Relaxed structures from a DFT study of interstitial C near the interface of nitrided SiO2 on 4H-SiC(11-20)

They can include metastable forms and reference structures, such as a clean host or a free molecule. Learned potentials proposed many of the starting structures, and made any amorphous part.

A periodic cell (C69H4N12O60Si107, charge -2, net moment 2 μB), relaxed in r2SCAN:
252
Lattice="10.6618 0 0 0 10.0772 0 0.2082 1.0451 27.3764" pbc="T T T"
Si 2.636 0.168 0.623
C 2.723 2.126 0.583
Si 0.939 2.875 0.642
Si 9.938 5.388 0.695
Si 6.197 7.81 0.715
C 6.297 9.68 0.73
Si 8.02 0.365 0.762
Si 6.271 2.835 0.79
Si 4.589 5.276 0.792
Si 0.932 7.844 0.78
N 7.851 2.12 0.928
N 0.868 4.642 0.866
N 6.211 4.59 0.912
N 4.622 7.027 0.923
N 10.015 7.138 0.931
N 1.009 9.604 0.875
C 8.93 4.659 2.145
C 3.616 9.654 2.148
Si 0.069 0.234 2.192
Si 5.372 0.257 2.22
C 0.037 2.122 2.15
Si 3.58 2.739 2.217
Si 8.908 2.766 2.187
C 3.578 4.635 2.233
Si 1.813 5.268 2.212
Si 7.163 5.276 2.209
C 1.875 7.149 2.227
C 7.204 7.163 2.162
Si 3.644 7.747 2.223
Si 8.979 7.794 2.203
C 8.959 9.689 2.204
C 5.345 2.14 2.261
Si 2.716 0.208 3.726
C 2.688 2.112 3.743
Si 0.911 2.747 3.735
Si 9.818 5.274 3.74
Si 6.3 7.793 3.741
C 6.282 9.685 3.748
Si 8.068 0.24 3.76
C 8.057 2.145 3.769
Si 6.267 2.761 3.777
C 0.932 4.639 3.761
C 6.281 4.655 3.772
Si 4.491 5.27 3.772
C 4.519 7.168 3.778
C 9.832 7.174 3.769
Si 0.959 7.789 3.763
C 0.935 9.682 3.758
Si 0.053 0.237 5.297
Si 5.386 0.237 5.288
C 0.043 2.13 5.291
C 5.374 2.131 5.303
Si 3.594 2.747 5.29
Si 8.932 2.758 5.304
C 3.6 4.637 5.301
C 8.935 4.646 5.289
Si 1.825 5.271 5.293
Si 7.163 5.28 5.3
C 1.842 7.165 5.296
C 7.175 7.171 5.283
Si 3.617 7.795 5.298
Si 8.947 7.798 5.3
C 3.611 9.681 5.277
C 8.942 9.685 5.297
C 2.707 2.129 6.834
C 8.039 2.132 6.845
Si 0.933 2.754 6.828
Si 6.262 2.759 6.835
C 0.941 4.641 6.833
C 6.272 4.646 6.837
Si 4.495 5.274 6.832
Si 9.828 5.279 6.825
C 4.507 7.17 6.834
C 9.841 7.17 6.83
Si 0.955 7.795 6.827
Si 6.286 7.799 6.819
C 0.945 9.684 6.839
C 6.274 9.685 6.824
Si 2.723 10.31 6.824
Si 8.053 10.309 6.832
C 5.373 2.136 8.369
C 10.706 2.133 8.37
Si 3.599 2.759 8.372
Si 8.932 2.758 8.379
C 3.605 4.646 8.37
C 8.938 4.646 8.366
Si 1.832 5.279 8.363
Si 7.166 5.283 8.363
C 1.842 7.17 8.356
C 7.173 7.172 8.351
Si 3.612 7.802 8.367
Si 8.945 7.801 8.356
C 3.609 9.688 8.364
C 8.943 9.685 8.368
Si 5.38 10.321 8.352
Si 10.713 10.319 8.379
C 2.704 2.133 9.922
C 8.035 2.134 9.921
Si 0.925 2.754 9.908
Si 6.261 2.763 9.897
C 0.939 4.642 9.902
C 6.275 4.65 9.902
Si 4.5 5.283 9.897
Si 9.825 5.274 9.9
C 4.518 7.177 9.902
C 9.846 7.17 9.889
Si 0.964 7.797 9.89
Si 6.294 7.802 9.882
C 0.947 9.685 9.927
C 6.279 9.689 9.883
Si 2.724 10.308 9.909
Si 8.059 10.315 9.903
C 5.377 2.149 11.431
C 10.698 2.13 11.449
C 8.925 4.642 11.448
C 3.621 4.658 11.436
Si 1.837 5.271 11.424
Si 7.154 5.289 11.433
C 1.854 7.175 11.414
C 7.183 7.183 11.413
Si 3.631 7.805 11.435
Si 8.968 7.804 11.418
C 8.943 9.693 11.443
Si 5.397 10.326 11.406
Si 8.917 2.748 11.463
Si 3.59 2.767 11.456
C 3.614 9.698 11.455
Si 10.716 10.31 11.469
C 6.296 9.695 12.945
C 2.661 2.145 13.04
C 8.014 2.127 13.047
Si 0.887 2.724 13.009
Si 6.245 2.774 12.982
C 0.932 4.628 12.976
C 6.267 4.663 13.016
Si 4.483 5.291 12.99
Si 9.845 5.286 12.953
C 4.56 7.174 13.006
C 9.895 7.173 12.953
Si 1 7.793 12.965
Si 6.327 7.802 12.966
Si 2.708 10.338 12.998
Si 8.072 10.296 13.005
C 0.955 9.681 13.077
N 2.019 7.11 14.237
N 10.574 2.009 14.33
N 5.219 2.147 14.266
N 3.493 4.63 14.311
N 7.327 7.142 14.274
N 9.016 9.584 14.349
Si 1.883 5.375 14.403
Si 8.941 7.822 14.424
Si 5.344 10.457 14.353
Si 8.99 2.768 14.536
Si 3.636 2.877 14.461
C 8.998 4.672 14.543
Si 7.243 5.384 14.458
Si 3.597 7.823 14.462
C 3.652 9.687 14.476
Si 10.604 10.332 14.555
H 3.142 10.038 15.383
O 6.349 10.108 15.56
O 0.919 5.161 15.726
O 9.649 7.118 15.74
H 8.414 2.279 15.809
O 6.457 4.935 15.804
Si 9.978 5.507 15.908
O 4.201 7.319 15.888
O 3.115 2.531 15.988
O 0.459 9.903 16.073
O 4.14 4.684 17.119
Si 6.402 10.018 17.139
Si 5.725 5.045 17.22
Si 3.31 3.327 17.403
O 9.529 5.068 17.398
Si 4.638 7.595 17.415
O 7.799 9.365 17.545
O 5.156 9.111 17.616
O 6.392 1.418 17.738
Si 0.544 9.991 17.704
O 5.828 6.556 17.77
O 0.389 1.464 18.105
O 1.886 3.595 18.09
O 6.384 3.989 18.24
O 1.973 9.471 18.259
O 3.403 7.343 18.424
O 4.194 2.493 18.485
O 10.091 9.164 18.555
Si 5.801 2.553 18.695
Si 0.919 2.678 19.015
Si 9.851 5.04 18.984
Si 8.531 9.3 18.98
O 0.422 6.046 19.309
Si 2.745 8.514 19.324
O 10.284 3.544 19.419
O 7.88 8.038 19.735
O 8.586 5.523 19.875
O 8.247 10.603 19.904
O 3.969 9.27 20.05
O 6.258 2.303 20.199
O 1.764 2.167 20.286
O 1.767 7.929 20.467
Si 0.647 6.802 20.737
Si 8.413 6.897 20.743
Si 7.192 1.205 20.946
O 9.884 7.438 21.186
O 6.141 10.136 21.439
Si 4.556 9.774 21.468
O 3.722 1.036 21.77
Si 2.325 1.828 21.755
O 1.044 5.76 21.897
O 7.423 6.725 21.988
O 8.038 1.979 22.07
O 9.668 4.206 22.43
O 1.16 0.969 22.491
O 2.672 3.144 22.628
O 4.275 8.624 22.56
O 6.98 4.287 22.716
Si 8.324 3.344 22.948
Si 10.804 5.155 23.137
Si 6.797 5.819 23.206
O 5.258 6.331 23.478
Si 4.935 7.896 23.846
O 10.152 6.382 23.931
O 6.378 8.552 24.064
Si 1.037 10.829 24.099
Si 2.307 3.404 24.188
O 1.24 4.583 24.174
O 2.022 9.623 24.498
O 7.585 5.976 24.609
O 10.202 10.571 24.557
C 8.776 3.002 24.665
O 1.629 2.08 24.819
O 7.643 10.486 25.005
O 3.59 3.743 25.102
Si 9.053 6.494 25.103
O 8.855 8.127 25.054
O 9.38 4.032 25.238
O 4.022 8.195 25.164
Si 7.467 8.9 25.192
Si 8.972 1.315 25.272
Si 2.879 9.173 25.785
Si 4.037 3.983 26.633
O 9.481 6.159 26.633
O 6.885 8.409 26.622
O 3.411 10.487 26.645
O 5.588 3.461 26.845
H 0.408 3.611 26.784
O 1.877 8.389 26.789
O 9.211 1.156 26.88
O 4.111 5.612 26.859
H 5.986 11.076 27.206

A periodic cell (C69H4N12O60Si107), relaxed in r2SCAN:
252
Lattice="10.6618 0 0 0 10.0772 0 0.2082 1.0451 27.3764" pbc="T T T"
Si 2.641 0.166 0.606
C 2.752 2.123 0.593
Si 8.009 0.398 0.727
Si 0.979 2.856 0.654
Si 6.212 7.807 0.707
C 6.3 9.678 0.705
Si 6.261 2.843 0.795
Si 4.6 5.282 0.79
Si 9.979 5.389 0.775
Si 0.936 7.846 0.79
N 0.901 4.621 0.881
N 6.227 4.6 0.908
N 4.636 7.033 0.906
N 10.013 7.146 0.925
N 1.008 9.606 0.861
N 7.828 2.127 0.96
C 0.043 2.122 2.141
C 3.622 9.651 2.133
Si 0.075 0.236 2.179
Si 5.378 0.256 2.205
Si 3.594 2.737 2.22
Si 8.912 2.767 2.19
C 3.599 4.636 2.236
C 8.937 4.657 2.177
Si 1.84 5.264 2.223
Si 7.17 5.279 2.218
C 1.883 7.148 2.228
C 7.21 7.166 2.159
Si 3.655 7.748 2.211
Si 8.98 7.803 2.201
C 8.963 9.698 2.157
C 5.349 2.139 2.261
Si 2.72 0.214 3.716
Si 8.07 0.247 3.739
C 2.694 2.114 3.738
Si 0.92 2.748 3.732
Si 6.301 7.795 3.739
C 0.939 9.682 3.747
C 6.288 9.687 3.734
C 8.068 2.146 3.768
Si 6.277 2.761 3.773
C 0.941 4.642 3.763
C 6.289 4.656 3.773
Si 4.502 5.271 3.776
Si 9.825 5.278 3.758
C 4.521 7.171 3.772
C 9.834 7.18 3.765
Si 0.962 7.79 3.764
Si 0.06 0.237 5.288
Si 5.395 0.236 5.276
C 0.051 2.131 5.283
C 5.381 2.131 5.296
Si 3.6 2.748 5.283
Si 8.94 2.758 5.302
C 3.607 4.638 5.3
C 8.941 4.647 5.295
Si 1.831 5.271 5.297
Si 7.167 5.281 5.302
C 1.845 7.168 5.296
C 7.177 7.175 5.283
Si 3.622 7.794 5.296
Si 8.951 7.799 5.296
C 3.615 9.683 5.269
C 8.945 9.686 5.282
C 2.715 2.131 6.826
C 8.046 2.135 6.837
Si 0.94 2.755 6.823
Si 6.269 2.759 6.83
C 0.942 4.644 6.832
C 6.274 4.648 6.834
Si 4.497 5.275 6.833
Si 9.831 5.279 6.83
C 4.505 7.171 6.834
C 9.837 7.173 6.83
Si 0.951 7.796 6.828
Si 6.28 7.798 6.818
C 0.947 9.684 6.831
C 6.276 9.685 6.815
Si 2.721 10.315 6.817
Si 8.054 10.318 6.822
Si 5.385 10.32 8.35
C 5.378 2.136 8.358
C 10.711 2.132 8.362
Si 3.602 2.758 8.368
Si 8.935 2.757 8.373
C 3.605 4.647 8.367
C 8.938 4.646 8.365
Si 1.83 5.277 8.365
Si 7.164 5.281 8.365
C 1.839 7.172 8.359
C 7.171 7.174 8.351
Si 3.614 7.798 8.368
Si 8.946 7.797 8.361
C 3.608 9.688 8.36
C 8.943 9.686 8.361
Si 10.718 10.316 8.372
C 2.708 2.135 9.913
C 8.039 2.135 9.911
Si 0.929 2.754 9.904
Si 6.263 2.763 9.892
C 0.936 4.643 9.898
C 6.27 4.652 9.899
Si 4.497 5.282 9.899
Si 9.822 5.275 9.901
C 4.509 7.178 9.906
C 9.838 7.17 9.892
Si 0.954 7.795 9.893
Si 6.285 7.801 9.885
C 0.944 9.684 9.922
C 6.276 9.688 9.878
Si 2.72 10.316 9.907
Si 8.053 10.319 9.898
C 5.376 2.148 11.421
C 10.699 2.13 11.438
C 8.92 4.641 11.441
C 3.616 4.658 11.434
Si 1.831 5.269 11.428
Si 7.148 5.287 11.435
C 1.847 7.176 11.416
C 7.176 7.183 11.415
Si 3.627 7.801 11.448
Si 8.962 7.801 11.425
C 8.936 9.692 11.439
Si 5.394 10.324 11.406
Si 8.915 2.747 11.461
Si 3.588 2.766 11.454
C 3.607 9.697 11.453
Si 10.713 10.31 11.471
Si 9.84 5.285 12.948
C 6.285 9.694 12.942
C 2.659 2.147 13.033
C 8.011 2.126 13.037
Si 0.884 2.725 13.005
Si 6.244 2.773 12.976
C 0.927 4.628 12.972
C 6.26 4.663 13.01
Si 4.477 5.293 12.994
C 4.549 7.175 13.015
C 9.885 7.172 12.956
Si 0.992 7.791 12.972
Si 6.314 7.8 12.972
Si 2.697 10.34 12.999
Si 8.062 10.299 13.005
C 0.944 9.679 13.07
N 2.01 7.11 14.24
N 10.567 2.009 14.317
N 5.214 2.146 14.252
N 3.486 4.63 14.307
N 7.317 7.14 14.272
N 9.003 9.58 14.341
Si 1.876 5.374 14.406
Si 8.93 7.818 14.434
Si 5.333 10.459 14.354
Si 8.983 2.767 14.53
Si 3.632 2.877 14.462
C 8.99 4.668 14.524
Si 7.235 5.38 14.455
Si 3.585 7.827 14.479
C 3.639 9.691 14.474
Si 10.59 10.333 14.55
H 3.133 10.049 15.381
O 6.334 10.106 15.557
O 0.909 5.153 15.721
O 9.635 7.106 15.745
H 8.405 2.279 15.801
O 6.455 4.918 15.795
Si 9.966 5.492 15.891
O 4.187 7.339 15.908
O 3.12 2.53 15.986
O 0.438 9.903 16.061
O 4.145 4.689 17.112
Si 6.408 10.03 17.135
Si 5.731 5.045 17.215
Si 3.316 3.333 17.399
O 9.492 5 17.356
Si 4.658 7.601 17.429
O 7.824 9.401 17.515
O 5.181 9.114 17.641
O 6.395 1.43 17.733
Si 0.541 9.981 17.69
O 5.852 6.559 17.752
O 0.412 1.45 18.11
O 1.887 3.602 18.075
O 6.387 3.998 18.245
O 1.966 9.425 18.209
O 4.195 2.502 18.487
O 3.449 7.338 18.467
O 10.096 9.158 18.558
Si 5.802 2.562 18.69
Si 9.834 5.001 18.931
Si 0.938 2.675 19.004
Si 8.533 9.296 18.954
O 0.377 6.057 19.211
Si 2.73 8.512 19.311
O 10.3 3.535 19.424
O 7.861 8.013 19.662
O 8.569 5.466 19.838
O 8.243 10.573 19.918
O 3.892 9.355 20.043
O 6.266 2.303 20.197
O 1.798 2.188 20.278
O 1.741 7.902 20.442
Si 0.608 6.78 20.646
Si 8.374 6.862 20.655
Si 7.176 1.186 20.931
O 9.842 7.39 21.135
O 6.117 10.128 21.432
Si 4.521 9.811 21.453
O 3.742 1.092 21.824
Si 2.336 1.868 21.753
O 0.986 5.661 21.764
O 7.338 6.66 21.869
O 8.018 1.96 22.076
O 1.166 0.996 22.471
O 4.214 8.629 22.51
O 2.624 3.199 22.635
O 9.63 4.106 22.61
O 6.933 4.24 22.806
Si 8.25 3.292 22.979
Si 10.802 5.161 23.056
Si 6.733 5.82 23.127
O 5.209 6.337 23.443
O 10.14 6.454 23.745
Si 4.843 7.9 23.8
O 6.272 8.575 24.071
Si 0.953 10.898 24.065
Si 2.261 3.445 24.194
O 1.157 4.616 24.185
O 10.051 10.804 24.385
O 8.434 2.811 24.514
O 7.614 6.068 24.461
O 1.808 9.633 24.559
O 1.575 2.118 24.811
Si 9.025 6.759 24.851
O 8.813 8.355 24.86
O 7.465 10.571 25.026
O 3.54 3.781 25.111
O 3.899 8.205 25.092
Si 8.805 1.388 25.167
Si 7.356 8.98 25.164
Si 2.786 9.184 25.761
O 9.372 4.686 26.386
C 9.497 5.907 26.47
Si 4.036 3.996 26.633
O 6.957 8.395 26.618
O 3.372 10.486 26.607
O 9.126 1.353 26.748
H 0.561 3.523 26.764
O 5.593 3.477 26.833
O 1.858 8.362 26.802
O 4.119 5.624 26.859
H 5.968 11.071 27.191

A periodic cell (C69H4N12O60Si107, charge -1, net moment 1 μB), relaxed in r2SCAN:
252
Lattice="10.6618 0 0 0 10.0772 0 0.2082 1.0451 27.3764" pbc="T T T"
Si 2.645 0.184 0.609
C 2.756 2.132 0.603
Si 0.963 2.882 0.625
Si 8.001 0.393 0.737
Si 9.959 5.401 0.7
Si 6.203 7.806 0.703
C 6.293 9.674 0.709
Si 6.261 2.845 0.791
Si 4.598 5.282 0.8
Si 0.941 7.852 0.795
N 0.905 4.63 0.894
N 6.216 4.597 0.919
N 4.63 7.033 0.919
N 10.025 7.172 0.932
N 1.017 9.615 0.862
N 7.8 2.099 0.994
C 0.045 2.127 2.128
C 3.622 9.655 2.139
Si 0.075 0.246 2.169
Si 5.377 0.263 2.204
Si 3.591 2.744 2.219
Si 8.921 2.789 2.157
C 3.596 4.642 2.245
C 8.95 4.669 2.179
Si 1.832 5.264 2.218
Si 7.188 5.281 2.201
C 1.886 7.152 2.239
C 7.212 7.171 2.154
Si 3.652 7.751 2.216
Si 8.989 7.805 2.192
C 8.964 9.7 2.163
C 5.344 2.144 2.265
Si 2.718 0.22 3.712
Si 8.073 0.259 3.732
C 2.691 2.118 3.741
Si 0.916 2.755 3.716
Si 9.824 5.278 3.744
Si 6.306 7.798 3.73
C 0.938 9.687 3.747
C 6.291 9.691 3.734
C 8.074 2.155 3.763
Si 6.284 2.767 3.765
C 0.941 4.647 3.771
C 6.293 4.662 3.771
Si 4.506 5.274 3.772
C 4.526 7.176 3.778
C 9.834 7.183 3.769
Si 0.96 7.793 3.76
Si 0.06 0.243 5.281
Si 5.397 0.242 5.269
C 0.051 2.136 5.281
C 5.383 2.136 5.295
Si 3.601 2.752 5.276
Si 8.94 2.765 5.291
C 3.608 4.643 5.303
C 8.943 4.653 5.299
Si 1.83 5.274 5.292
Si 7.171 5.284 5.294
C 1.846 7.173 5.3
C 7.179 7.179 5.283
Si 3.624 7.798 5.292
Si 8.953 7.803 5.29
C 3.616 9.687 5.27
C 8.946 9.691 5.283
C 2.716 2.135 6.827
C 8.047 2.139 6.837
Si 0.94 2.76 6.814
Si 6.27 2.764 6.823
C 0.944 4.648 6.835
C 6.275 4.652 6.835
Si 4.499 5.279 6.828
Si 9.832 5.283 6.824
C 4.506 7.176 6.836
C 9.839 7.178 6.832
Si 0.952 7.8 6.823
Si 6.282 7.802 6.811
C 0.947 9.689 6.831
C 6.277 9.69 6.816
Si 2.722 10.319 6.812
Si 8.055 10.323 6.815
Si 5.386 10.323 8.344
C 5.378 2.14 8.358
C 10.712 2.136 8.361
Si 3.603 2.762 8.362
Si 8.935 2.761 8.366
C 8.939 4.65 8.366
C 3.606 4.651 8.368
Si 1.831 5.281 8.361
Si 7.165 5.285 8.359
C 1.84 7.176 8.361
C 7.172 7.178 8.351
Si 3.615 7.802 8.363
Si 8.947 7.801 8.355
C 3.609 9.691 8.361
C 8.943 9.69 8.361
Si 10.719 10.32 8.366
C 2.708 2.139 9.913
C 8.039 2.139 9.911
Si 0.929 2.757 9.898
Si 6.263 2.767 9.887
C 0.937 4.646 9.9
C 6.271 4.655 9.899
Si 4.497 5.285 9.895
Si 9.822 5.278 9.897
C 4.509 7.182 9.907
C 9.839 7.174 9.893
Si 0.955 7.798 9.889
Si 6.286 7.804 9.881
C 0.944 9.688 9.922
C 6.276 9.692 9.877
Si 2.72 10.32 9.903
Si 8.053 10.322 9.893
C 10.699 2.133 11.438
C 5.376 2.151 11.42
Si 3.588 2.769 11.449
C 8.92 4.644 11.442
C 3.616 4.661 11.434
Si 1.831 5.272 11.425
Si 7.148 5.29 11.431
C 1.847 7.179 11.416
C 7.176 7.186 11.415
Si 3.628 7.804 11.445
Si 8.963 7.804 11.421
C 8.936 9.695 11.438
Si 5.394 10.327 11.402
Si 8.915 2.75 11.457
C 3.607 9.7 11.452
Si 10.713 10.313 11.467
Si 9.839 5.287 12.946
C 6.285 9.696 12.94
C 2.658 2.149 13.032
C 8.011 2.129 13.036
Si 0.884 2.727 13.002
Si 6.243 2.775 12.974
C 0.927 4.631 12.972
C 6.26 4.665 13.009
Si 4.476 5.295 12.991
C 4.549 7.177 13.015
C 9.885 7.175 12.956
Si 0.992 7.793 12.969
Si 6.314 7.802 12.969
Si 2.697 10.342 12.995
Si 8.062 10.301 13.002
C 0.944 9.681 13.07
N 2.009 7.112 14.24
N 10.567 2.011 14.317
N 5.214 2.147 14.252
N 3.486 4.632 14.307
N 7.317 7.142 14.272
N 9.002 9.583 14.341
Si 1.875 5.376 14.405
Si 8.93 7.82 14.432
Si 5.332 10.46 14.352
Si 8.983 2.77 14.527
Si 3.632 2.879 14.459
C 8.989 4.671 14.524
Si 7.235 5.381 14.453
Si 3.585 7.828 14.477
C 3.638 9.693 14.472
Si 10.59 10.335 14.549
H 3.133 10.05 15.38
O 6.33 10.1 15.555
O 0.908 5.156 15.72
O 9.635 7.108 15.743
H 8.406 2.281 15.799
O 6.454 4.919 15.793
Si 9.965 5.494 15.892
O 4.183 7.34 15.907
O 3.119 2.53 15.983
O 0.436 9.905 16.062
O 4.142 4.686 17.111
Si 6.404 10.025 17.134
Si 5.728 5.043 17.213
Si 3.313 3.329 17.399
O 9.489 5.004 17.356
Si 4.652 7.598 17.43
O 7.817 9.39 17.512
O 5.174 9.112 17.64
O 6.394 1.429 17.723
O 5.848 6.556 17.748
Si 0.537 9.973 17.693
O 0.421 1.442 18.117
O 1.886 3.595 18.076
O 6.385 3.993 18.241
O 1.958 9.404 18.207
O 4.195 2.496 18.481
O 3.446 7.329 18.467
O 10.086 9.151 18.549
Si 5.803 2.555 18.689
Si 9.832 5.002 18.935
Si 0.939 2.671 19.013
Si 8.524 9.283 18.955
O 0.379 6.053 19.21
Si 2.722 8.498 19.317
O 10.294 3.529 19.411
O 7.846 8.001 19.657
O 8.569 5.466 19.839
O 8.237 10.565 19.91
O 3.882 9.345 20.042
O 6.267 2.294 20.191
O 1.796 2.193 20.287
O 1.738 7.887 20.446
Si 0.595 6.772 20.655
Si 8.365 6.859 20.667
Si 7.171 1.171 20.933
O 9.835 7.41 21.112
O 6.109 10.11 21.41
Si 4.513 9.802 21.455
O 3.746 1.093 21.809
Si 2.338 1.87 21.766
O 0.951 5.648 21.765
O 7.331 6.648 21.871
O 8.004 1.933 22.081
O 1.175 0.987 22.476
O 4.211 8.626 22.514
O 2.634 3.199 22.642
O 9.644 4.033 22.589
O 6.939 4.229 22.785
Si 8.246 3.27 22.984
Si 10.761 5.141 23.064
Si 6.734 5.807 23.143
O 5.199 6.328 23.424
O 10.024 6.397 23.705
Si 4.859 7.894 23.802
O 6.298 8.555 24.04
Si 0.963 10.894 24.077
Si 2.256 3.457 24.202
O 1.149 4.619 24.172
O 10.063 10.803 24.396
O 8.42 2.793 24.517
O 7.574 6.034 24.488
O 1.829 9.635 24.565
O 1.587 2.118 24.808
O 8.822 8.283 24.913
Si 9.014 6.664 24.954
O 7.491 10.532 25.006
O 3.533 3.796 25.117
O 3.925 8.22 25.095
Si 8.807 1.375 25.177
Si 7.377 8.938 25.16
Si 2.809 9.193 25.773
C 9.48 5.917 26.52
Si 4.032 4.001 26.644
O 9.426 4.606 26.64
O 6.891 8.402 26.601
O 3.386 10.505 26.608
H 0.642 3.495 26.713
O 9.116 1.34 26.758
O 5.588 3.478 26.832
O 1.891 8.375 26.819
O 4.118 5.629 26.866
H 5.967 11.069 27.193
